{"compound": "LaAcTi2O6", "space_group": "R32", "method": "r²SCAN", "density [g/cc]": 7.32, "decomposition energy (negative if stable) [meV/atom]": 10, "E_coh [eV atom⁻¹]": 6.89, "DOS at the Fermi level [per eV per atom]": 0.33}
{"compound": "LaCoGeH2", "space_group": "P-6m2", "method": "r²SCAN+rVV10", "density [g/cc]": 6.78, "decomposition energy (negative if stable) [meV/atom]": 93, "E_coh [eV atom⁻¹]": 4.11, "DOS at the Fermi level [per eV per atom]": 0.52}